First-principles data

r2SCAN predicts that InAl₂As₃ in Imm2, No. 44 (at 1 gigapascals) has a maximum distance from As to its first-shell neighbors of 2.633 Å and a volumetric change of -1.381 %.

r2SCAN gives La₄PAsSb₂ in P2/m, No. 10 (-0.5% uniaxial strain parallel to [001]) a maximum distance from As to its first-shell neighbors of 3.113 Å and a mean transverse normal strain of 0.147 %.

HSE06 gives InGa3P3As in Amm2 (-0.5% uniaxial strain along [001]) a maximum distance from As to its first-shell neighbors of 2.483 Å and a mean transverse normal strain of 0.158 %.

r2SCAN gives Al₄PAs₃ in Amm2, No. 38 a maximum distance from As to its first-shell neighbors of 2.461 Å.

HSE06 predicts that BeIn₂SnAs₂P₂ in C2, No. 5 (at 2 gigapascals) has a maximum distance from As to its first-shell neighbors of 2.278 Å and a volumetric change of -2.727 %.

r2SCAN gives Cs₂AuAs in Cmcm, No. 63 (at 6 gigapascals) a maximum distance from As to its first-shell neighbors of 2.478 Å and a volumetric change of -18.59 %.